{"formula": "kesterite-type CZTSe", "case": "Mn dopant on a Sn site (MnSn), 1-in-4 replacement", "xc": "r2SCAN", "remark": "doubtful: the moment doesn't fit the electron count, so bands are partly filled on this k-mesh", "net spin moment of the cell [μB]": 3.218, "largest spin moment on one atom [μB]": 4.160}
{"formula": "sinoite (disilicon dinitride oxide)", "case": "Na dopant on a Si site (NaSi), 1-in-12 replacement", "xc": "MS-B86bl", "net spin moment of the cell [μB]": 3, "largest spin moment on one atom [μB]": 0.549}
{"formula": "NaRuBi₂O₆", "sg": "R3", "case": "S dopant on an O site (SO) (3-fold site), 1-in-18 replacement", "xc": "r2SCAN", "substitution energy [eV]": 2.33}
{"formula": "V₃B₂", "sg": "P4/mbm", "case": "Br dopant on a B site (Br_B), 1-in-12 replacement", "xc": "r2SCAN", "lattice constant a [Å]": 5.765, "lattice constant c [Å]": 3.055, "mean distance from the doped site to its nearest neighbour [Å]": 2.207, "change in volume per atom [%]": 3.966}
{"formula": "V₂Pd₃", "sg": "I4/mmm", "case": "(110) surface, 5.7 Å slab", "xc": "HISS", "computed band gap [eV]": 0.00}
{"formula": "SnBiSe₃", "sg": "P2₁/m", "case": "(010) surface, 6.0 Å slab", "xc": "r2SCAN", "density of states within about 0.2 eV of the Fermi level [states/eV per atom]": 0.332}
{"formula": "Nb₅Ir₄Pd", "sg": "P4/mmm", "case": "(101) surface, 11.2 Å slab", "xc": "r2SCAN+SOC", "computed band gap [eV]": 0.00}
{"formula": "ordered Rb₀.₅K₀.₅PbAs", "sg": "P3m1", "case": "neutral Li at an interstitial site (Liᵢ), 24 atoms/cell", "xc": "r2SCAN", "largest shift of a host atom [Å]": 0.288}
{"formula": "In₂AlAs₃", "sg": "Imm2", "case": "(010) surface, 6.3 Å slab", "xc": "PBEsol", "surface energy [J/m²]": 0.63}
{"formula": "Co₂Pt₄CuAl", "sg": "Cm", "case": "(010) surface, 6.8 Å slab", "xc": "HSE06", "work function [eV]": 4.61}
{"formula": "CoPdNi3", "sg": "R3m", "xc": "PBEsol+DMFT", "computed band gap [eV]": 0.00}
{"formula": "Hf2NbGa", "sg": "P4/mmm", "case": "(110) surface, 4.9 Å film", "xc": "HSE06", "remark": "doubtful: it includes the strain energy of another functional's geometry", "surface energy [J/m²]": 1.93}
{"formula": "PtIn₅", "sg": "I4/mcm", "case": "(110) surface, 3.5 Å slab", "xc": "r2SCAN", "density of states within about 0.2 eV of the Fermi level [states/eV per atom]": 0.538}
{"formula": "CoCu2Al4", "sg": "C2/m", "case": "(001) surface, 8.0 Å film", "xc": "BEEF-vdW", "remark": "doubtful: it includes the strain energy of another functional's geometry", "surface energy [J/m²]": 1.11}
{"formula": "SnGe₂", "sg": "I4₁/amd", "case": "(101) surface, H-capped slab of thickness 8.2 Å", "xc": "PBEsol", "ionization potential [eV]": 4.37}
{"formula": "HRhS₂", "case": "P dopant on a S site (PS) (4-fold site) in a sheet, 1-in-16 replacement", "xc": "LAK", "remark": "doubtful", "computed widest gap near the Fermi level [eV]": 0.619}